Compound & Space group & Case & Functional & Shortest C–Nb separation, defect charge 0 [Å] & Carbon displacement from the lattice site in the 0 charge state [Å] & Shortest C–Nb separation, defect charge -1 [Å] & Carbon displacement from the lattice site in the -1 charge state [Å] & Shortest C–Nb separation, defect charge -2 [Å] & Carbon displacement from the lattice site in the -2 charge state [Å] \\
\hline
distorted-rutile niobium dioxide & I4$_{1}$/a & C$_{\mathrm{O}}$, 16f Wyckoff site, 3 Nb neighbours, mean distance 2.04 Å & HSE06 & 1.93 & 0.17 & 1.94 & 0.16 & 1.90 & 0.24 \\